formula & space group & system & theory & result \\
\hline
gallium aluminum phosphide (GaAl$_{2}$P$_{3}$) & Immm & - & r2SCAN & DOS within ~0.2 eV of E$_{F}$ 0.398 states/eV per atom \\
Ba & Im-3m & - & HSEsol & DOS within ~0.2 eV of E$_{F}$ 0.992 states/eV per atom; Fermi-surface average of v$_{F}$ 4.681 10⁵ m/s \\
intermetallic BaInGa$_{3}$ & I-4m2 & +3% biaxial strain in the (001) plane & r²SCAN-L & DOS within ~0.2 eV of E$_{F}$ 0.307 states/eV per atom; strain-induced change in total energy 9.535 meV atom⁻¹; mean biaxial stress (tension positive) 1.968 GPa \\
silver cadmium gallium oxide (AgCd$_{2}$GaO$_{4}$) & I-42m & - & optB86b-vdW & DOS within ~0.2 eV of E$_{F}$ 0.253 states/eV per atom \\